Formula  Space group  System  Method  Remark  Result
trigonal GaInPAs  P3m1, #156  at a pressure of 3 GPa  GGA-PBEsol  without LO-TO splitting  highest Γ-point phonon frequency 332 cm-1
EuPb3  P4/mmm  -  r²SCAN  -  magnetization M 0.00 μB per atom
orthorhombic Ca<sub>3</sub>PSb  Pmm2, #25  -  r²SCAN  -  calculated min. direct gap 0.645 eV
trigonal GeBi<sub>4</sub>Te<sub>7</sub>  P-3m1, #164  at a pressure of 6 GPa  GFN1-xTB (tight binding)  -  softest optical mode frequency at q = 0 (negative if unstable) -147.2 cm-1
rock-salt GeC  -  -  GFN1-xTB (tight binding)  -  C44 114.8 GPa
rhombohedral CdZnCa<sub>4</sub>Li<sub>2</sub>  R-3m, #166  -  PET-MAD-S 1.6 (machine-learned potential)  -  E<sub>form</sub> -0.18 eV atom⁻¹
PbSeO3  -  sheet, +1.5% biaxial strain in its plane  PBE0@PBE  -  calculated energy gap 5.60 eV
tetragonal Pt<sub>2</sub>Si  I4/mmm, #139  uniaxially strained by +2.4% along [100]  GGA-PBEsol  -  softest optical mode frequency at q = 0 (negative if unstable) 140.3 cm-1
tetragonal CdAu<sub>2</sub>EuGe  P4/nmm, #129  -  PBE+U  -  largest local magnetic moment (spin contribution) 6.750 μ_B
cubic Ru<sub>2</sub>TaTi  Fm-3m, #225  at a pressure of 3 GPa  SevenNet-0 (machine-learned potential)  -  volume 15.2 Å^3/atom
orthorhombic Ba<sub>5</sub>P<sub>4</sub>  Pnma, #62  uniaxially strained by -0.8% along [001]  vdW-DF-cx  -  calculated min. direct gap 1.027 eV
tetragonal AgYTe<sub>2</sub>  P-42<sub>1</sub>m, #113  uniaxially strained by +1% along [110]  GGA-PBEsol  -  mean strain normal to the load axis -0.269 %